{"compound": "Pnnm FeP2(001) on P63/mmc AgCoO2(0001)", "method": "r²SCAN+rVV10", "work of separation [J/m²]": 2.28, "shortest distance across [Å]": 2.43, "interface dipole [eV]": 0.92}
{"compound": "ScSn2 on a GaAs(001) substrate", "method": "r²SCAN with HSE06 band edges", "remark": "this method failed its lab check", "electron barrier [eV]": 0.20, "hole barrier [eV]": 1.02}
{"compound": "cubic HfW2(100)/tetragonal WO3(001) interface", "method": "r²SCAN+rVV10", "shortest distance across [Å]": 2.09, "interface dipole [eV]": -1.98}
{"compound": "C15 HfMo2(111)/tetragonal GeO2(101) interface", "method": "r²SCAN+rVV10", "remark": "this method failed a lab check: work of separation", "work of separation [J/m²]": 5.34}
{"compound": "Cu(111) on LiYF4(112) (scheelite structure)", "method": "r²SCAN+rVV10 with HSE06 band edges", "electron barrier [eV]": 4.21}
{"compound": "InAs/In0.6875Ga0.3125As0.6875P0.3125 heterojunction on In0.8125Al0.1875As(001)", "method": "HSE06+SOC", "electron barrier from the first layer into the second [eV]": 0.178, "hole barrier from the first layer into the second [eV]": 0.080, "calculated first layer's gap [eV]": 0.313, "calculated second layer's gap [eV]": 0.571}
{"compound": "hexagonal Ti(10-10)/orthorhombic BaPdS2(010)", "method": "r²SCAN+rVV10 with HSE06 band edges", "remark": "this method failed a lab check: a barrier's change between two metals on one substrate", "electron barrier [eV]": -0.13, "hole barrier [eV]": 1.33}
{"compound": "LaGaO3/KTaxNb1−xO3 (x = 0.25) heterojunction on KTa0.25Nb0.75O3(001)", "method": "a dielectric-dependent hybrid+SOC", "hole barrier from the first layer into the second [eV]": -0.114, "calculated first layer's gap [eV]": 5.449, "calculated second layer's gap [eV]": 3.019}